DFT results

1. Cu3CoCl2F6 [C2/m]: r2SCAN+U mean atomic volume 13.9 Å³ per atom